Simulation summary

With rev-vdW-DF2, we obtain for As substituting for Si (site 2 of 3) in La2Pt3NiSi4 (space group C222) (1 in 12) a density of states within about 0.4 eV of the Fermi level of 0.530 states/eV per atom.
With optB88-vdW, we obtain for neutral interstitial carbon (C_{i}) in Ba8 Ir1 O2 (space group P-1) (supercell of 33 atoms) a density of states within about 0.4 eV of the Fermi level of 0.804 states/eV per atom.
Calculations on Zr substituting for W in HfNb3WC5 (space group R3m) (1 in 4) with r2SCAN+SOC yield a density of states within about 0.4 eV of the Fermi level of 0.285 states/eV per atom.
Calculations on Ge substituting for Sb in GaAl3N2Sb2 (space group Cmm2) (1 in 8) with hybrid DFT (HSE06) yield a density of states within about 0.4 eV of the Fermi level of 0.181 states/eV per atom.
Calculations on Al1 Ca1 Ga2 (space group Pnma) with DFT (PBEsol) yield a density of states within about 0.4 eV of the Fermi level of 0.304 states/eV per atom, a shear modulus (Hill average) of 36.69 GPa, a Young's modulus (Hill average) of 90.74 GPa, a Poisson's ratio (Hill average) of 0.237, a longitudinal speed of sound in a polycrystal of 5.063 km/s and a transverse speed of sound in a polycrystal of 2.974 km/s.
Calculations on A15 trimolybdenum silicide with SCAN+rVV10 yield a density of states within about 0.4 eV of the Fermi level of 0.459 states/eV per atom.
With r2SCAN+D3(BJ)-ATM, we obtain for a nitrogen-on-oxygen substitution (N_{O}) in Nb1 O1 Zr3 (space group R-3m) (substituted fraction x = 1/7) a density of states within about 0.4 eV of the Fermi level of 0.694 states/eV per atom.
With r2SCAN+D3(BJ), we obtain for S5 Te3 V2 W2 (space group Pm) a density of states within about 0.4 eV of the Fermi level of 0.502 states/eV per atom.
Calculations on a lead-on-germanium substitution (Pb_{Ge}) in Heusler FeCo2Ge (12.5% Pb doping) with DFT (PBEsol) yield a density of states within about 0.4 eV of the Fermi level of 1.111 states/eV per atom, a spin polarisation near the Fermi level of -64.78 %, a net spin moment of the cell of 42.9 μB and a largest spin moment on one atom of 2.786 μB.
With r2SCAN+D3(BJ), we obtain for a neutral copper antisite on the germanium site (Cu_{Ge}) (site 1 of 3) in Cu3 Ga1 Ge4 La2 (space group P-4m2) (supercell of 30 atoms) a density of states within about 0.4 eV of the Fermi level of 0.283 states/eV per atom.
Calculations on a neutral arsenic-site vacancy (V_{As}) (5-fold site) in As3 Ca2 Cu4 Ge1 (space group P-4m2) (supercell of 30 atoms) with r2SCAN+D3(BJ) yield a density of states within about 0.4 eV of the Fermi level of 0.288 states/eV per atom.
Calculations on Al3 Ni2 Ti1 (space group P4/mmm) with DFT (PBEsol) yield a density of states within about 0.4 eV of the Fermi level of 0.565 states/eV per atom.